Calculations on MoCu3Co2 (P-6m2) with DFT-LDA (remark: doubtful) yield a magnetocrystalline anisotropy energy E_MCA (positive favors an easy axis) of -0.148 meV/atom and a MAE per unit volume (positive for easy-axis anisotropy) of -1.979 MJ/m³.